First-principles data

compound; symmetry; system; theory; remark; result
Ag2MgSiTe4; I-42m, #121; -; r²SCAN and r²SCAN+rVV10; -; highest polar LO phonon frequency 366 cm^-1
intermetallic Fe6Ga; R-3m, #166; -; GGA-PBEsol; -; "300 K current-weighted mean free path of conduction electrons 5.0 nm; conductivity spin polarization (σ_maj − σ_min)/(σ_maj + σ_min) 55 %"
MgNb4O10 (magnesium niobium oxide); P1, #1; -; r²SCAN + spin-orbit coupling; The undoped crystal's own electrons and holes change the coefficient by 10 μV/K or more up to 10¹⁹ per cm³ at 600 K and up to 10²⁰ at 900 K, and the second set's often at heavier doping and lower temperature too. Those values, of which some even have their sign reversed, hang on the gap, and on giving electrons and holes the same relaxation time. r2SCAN usually makes a gap too narrow. HSE06 gives these bands a gap of 1.26 eV; "Seebeck coefficient S (undoped, DOS scattering, 300 K) -692 μV/K; Seebeck coefficient S (undoped, DOS scattering, 600 K) -406 μV/K; Seebeck coefficient S (undoped, DOS scattering, 900 K) -293 μV/K"
CaAl12Si4O27; P-3, #147; holes; r²SCAN + spin-orbit coupling; The holes are so heavy that they may hop rather than move in bands, which the calculation assumes; "Seebeck coefficient at 900 K and a carrier concentration of 1e+18 cm⁻³ 881 μV/K; Seebeck coefficient at 900 K and a carrier concentration of 1e+19 cm⁻³ 683 μV/K; Seebeck coefficient at 900 K and a carrier concentration of 1e+20 cm⁻³ 484 μV/K; Seebeck coefficient at 900 K and a carrier concentration of 1e+21 cm⁻³ 286 μV/K"
SiSe; Cmc21; -; r²SCAN+rVV10 and r²SCAN; -; "Fröhlich α (electrons) 0.600; polaron binding energy E_pol (electron) 11 meV; electron effective mass including polaronic renormalisation 0.46 m₀; Fröhlich polaron coupling constant for holes 0.906; binding energy of the hole polaron 16 meV; m* (hole polaron) 1.1 m₀"
Y2MoSiO8; I-4, #82; -; r²SCAN; has imaginary modes; "min. phonon freq. (imag. as negative) -49 cm^-1; ω_max 943 cm^-1; highest zone-center longitudinal optical phonon frequency 943 cm^-1"
CsLuCdTe3 (cesium lutetium cadmium telluride); Cmcm, #63; electrons; r²SCAN + spin-orbit coupling; -; "Seebeck coefficient at 900 K and a carrier concentration of 1e+18 cm⁻³ -620 μV/K; Seebeck coefficient at 900 K and a carrier concentration of 1e+19 cm⁻³ -422 μV/K; Seebeck coefficient at 900 K and a carrier concentration of 1e+20 cm⁻³ -229 μV/K; Seebeck coefficient at 900 K and a carrier concentration of 1e+21 cm⁻³ -80 μV/K"
Gd2SnI2; P-3m1; at 600 K; r²SCAN+rVV10; -; "lattice contribution to the thermal conductivity 1.7 W/(m K); isotopically pure lattice thermal conductivity 1.7 W/(m K); κph with boundary scattering for 100 nm grains 1.3 W/(m K); lattice thermal diffusivity αL 1.4 mm²/s; CV per unit volume 1.15 MJ/(m³ K); heat-capacity-weighted anharmonic linewidth-to-frequency ratio in percent 2.0"
AuAsTeO6; P-31c, #163; -; r²SCAN; has imaginary modes; min. phonon freq. (imag. as negative) -41 cm^-1
Ni3PdSi4; P21/m; at 600 K; r²SCAN; "metallic, and in good metals electrons carry most of the heat; by r2SCAN, their part is 52 W/(m K) at 300 K; the lattice part leaves out scattering by electrons, so may be too high"; "phononic part of the thermal conductivity for heat flow along the crystallographic a axis 3.3 W/(m K); lattice thermal conductivity along the b axis 3.0 W/(m K); κ_lat (c axis) 3.0 W/(m K)"
CuOsCl6 (copper osmium chloride); C2/m, #12; -; r²SCAN+rVV10; -; "phonon free energy at 50 K 34 meV/atom; phonon free energy at 100 K 29 meV/atom; phonon free energy at 200 K 10 meV/atom; phonon free energy at 298 K -20 meV/atom; phonon free energy at 600 K -154 meV/atom; phonon free energy at 1000 K -390 meV/atom"
Rb2CuVS4; Fddd; -; r²SCAN+rVV10; -; "phonon free energy at 50 K 35 meV/atom; phonon free energy at 100 K 30 meV/atom; phonon free energy at 200 K 9 meV/atom; phonon free energy at 298 K -22 meV/atom; phonon free energy at 600 K -159 meV/atom; phonon free energy at 1000 K -399 meV/atom"
Mg6Cu16Si7-type Zr6Ni16Ge7; -; -; r²SCAN; without LO-TO splitting; highest optical phonon frequency at Γ 311 cm^-1
Bi4TeS5; C2/m, #12; electrons; HSE06 + spin-orbit coupling; -; "Seebeck coefficient at 600 K and a carrier concentration of 1e+18 cm⁻³ -254 μV/K; Seebeck coefficient at 600 K and a carrier concentration of 1e+19 cm⁻³ -281 μV/K; Seebeck coefficient at 600 K and a carrier concentration of 1e+20 cm⁻³ -116 μV/K"
Na3BeAlSi2O8; P21212, #18; electrons; HSE06 + spin-orbit coupling; -; "Seebeck coefficient at 600 K and a carrier concentration of 1e+18 cm⁻³ -493 μV/K; Seebeck coefficient at 600 K and a carrier concentration of 1e+19 cm⁻³ -297 μV/K; Seebeck coefficient at 600 K and a carrier concentration of 1e+20 cm⁻³ -123 μV/K"
bilayer Ruddlesden–Popper La3Ni2O7; Cmcm, #63; -; r²SCAN; -; "ΔE_hull 0.0 meV/atom; ρ 7.12 g cm⁻³"
Sr2Zn2O2TeS; P3m1; -; r²SCAN + spin-orbit coupling; The undoped crystal's own electrons and holes change the coefficient by 10 μV/K or more up to 10¹⁸ per cm³ at 900 K, and the second set's often at heavier doping and lower temperature too. Those values hang on the gap, and on giving electrons and holes the same relaxation time. r2SCAN usually makes a gap too narrow. HSE06 gives these bands a gap of 1.30 eV; "intrinsic S at 600 K -83 μV/K; intrinsic S at 900 K -86 μV/K"
Ta3Ru5B2 (tantalum ruthenium boride); P4/mbm, #127; -; r²SCAN + spin-orbit coupling; The undoped crystal's own electrons and holes change the coefficient by 10 μV/K or more up to 10²¹ per cm³ at 300 K, up to 10²¹ at 600 K and up to 10²¹ at 900 K, and the second set's often at heavier doping and lower temperature too. Those values, of which some even have their sign reversed, hang on the overlap, and on giving electrons and holes the same relaxation time. r2SCAN can close a real gap. HSE06 gives these bands no gap; "Seebeck coefficient S (undoped, DOS scattering, 300 K) -7 μV/K; Seebeck coefficient S (undoped, DOS scattering, 600 K) -16 μV/K; Seebeck coefficient S (undoped, DOS scattering, 900 K) -17 μV/K"
Zn3Ta2O8 (zinc tantalum oxide); C2/c, #15; -; r²SCAN; -; "ν of the strongest IR band 441 cm^-1; intensity of the strongest infrared line 1390 km/mol; total infrared absorption intensity 11784 km/mol; highest polar LO phonon frequency 816 cm^-1"
La2WO6 (lanthanum tungsten oxide); Pmn21, #31; -; r²SCAN; without LO-TO splitting; highest optical phonon frequency at Γ 887 cm^-1
Pb4Zr3TiO12; Pm; -; r²SCAN; signs depend on the cell's orientation; "electro-optical coefficient r13 2.12 pm/V; electro-optical coefficient r31 1.07 pm/V; electro-optical coefficient r23 -0.54 pm/V; electro-optical coefficient r51 -0.04 pm/V"
Ag2P2O7; C2/m, #12; -; r²SCAN and HSE06; -; "ion-clamped dielectric constant 4.56; ionic dielectric constant 5.32; refr. index 2.14; n_max − n_min 0.800; sub-bandgap reflectance 0.131; electronic polarizability volume 18.0 Å³ per formula unit"
CaHBr; P4/nmm, #129; at T = 600 K; r²SCAN+rVV10; -; "third-order force as a percentage of the second-order force for classical thermal displacements 27; 4ph percentage of the scattering rate of heat-carrying modes 12; wave-like tunneling share of κL in percent 9"
Ba2Ca2P2O; I4/mmm, #139; electrons; HSE06 + spin-orbit coupling; -; "Seebeck coefficient at 600 K and a carrier concentration of 1e+18 cm⁻³ -455 μV/K; Seebeck coefficient at 600 K and a carrier concentration of 1e+19 cm⁻³ -262 μV/K; Seebeck coefficient at 600 K and a carrier concentration of 1e+20 cm⁻³ -104 μV/K"